Ba3HgFe4(SO4)8 in P-3 was studied in r2SCAN+U (remark: the magnetic order is undecided), where its net magnetic moment μ equals 0.1 Bohr magnetons per atom. Cu3Te in Pmmn was studied in r2SCAN, where its net magnetic moment μ equals 0.0 Bohr magnetons per atom. In3TaS4 in I-43m was studied in HSE06, where its net magnetic moment μ equals 0.0 Bohr magnetons per atom. Within r2SCAN, HfTaB2C in R-3m is found to have a net magnetic moment μ of 0.0 Bohr magnetons per atom. Within r2SCAN+rVV10, GeAs4Se8 in F-43m is found to have a net magnetic moment μ of 0.0 Bohr magnetons per atom. Within r2SCANh, La4Ti3O12 in R-3 is found to have a net magnetic moment μ of 0.0 Bohr magnetons per atom. Rb2LiInF6 in Fm-3m was studied in r2SCAN, where its net magnetic moment μ equals 0.0 Bohr magnetons per atom. Within r2SCAN+rVV10, moganite (SiO2) is found to have a net magnetic moment μ of 0.0 Bohr magnetons per atom. Within r2SCAN, SrScGaSiO6 in P21/c is found to have a net magnetic moment μ of 0.0 Bohr magnetons per atom. NiPtSi in Pnma was studied in r2SCAN, where its net magnetic moment μ equals 0.0 Bohr magnetons per atom. Within r2SCAN, Ho5Sc3Ir2Al2 in F-43m (remark: 4f moments left out) is found to have a net magnetic moment μ of 0.0 Bohr magnetons per atom. Mn11CoP23N in P1 was studied in r2SCAN, where its net magnetic moment μ equals 0.0 Bohr magnetons per atom. Mo2Os3Si in P63/mmc was studied in LDA, where its net magnetic moment μ equals 0.0 Bohr magnetons per atom. Within r2SCAN+rVV10, Sr4LaSbTe2Se2 in R3m is found to have a net magnetic moment μ of 0.0 Bohr magnetons per atom. Within r2SCAN, TaW4 in I4/mmm is found to have a net magnetic moment μ of 0.0 Bohr magnetons per atom. HfTaSiBO8 in I-4m2 was studied in r2SCAN, where its net magnetic moment μ equals 0.0 Bohr magnetons per atom. Cs2CdZnSc2Se3S3 in Amm2 was studied in r2SCAN, where its net magnetic moment μ equals 0.0 Bohr magnetons per atom. PrIr3B in Cm was studied in PBEsol (remark: 4f moments left out), where its net magnetic moment μ equals 0.0 Bohr magnetons per atom. Within PBE0, NiAl2GeO6 in R3 (remark: the magnetic order is undecided) is found to have a net magnetic moment μ of 0.0 Bohr magnetons per atom. Within r2SCAN, Sr4Sm4Ga3AlO16 in P-1 (remark: 4f moments left out) is found to have a net magnetic moment μ of 0.0 Bohr magnetons per atom. Within HSE06, HP-clinoenstatite MgSiO3 is found to have a net magnetic moment μ of 0.0 Bohr magnetons per atom. Al5CO4N in P3 was studied in r2SCAN, where its net magnetic moment μ equals 0.0 Bohr magnetons per atom. Within PBEsol, MgPt2Sn3 in I-42d is found to have a net magnetic moment μ of 0.0 Bohr magnetons per atom. Ga2W6N9 in P-62m was studied in r2SCAN, where its net magnetic moment μ equals 0.0 Bohr magnetons per atom.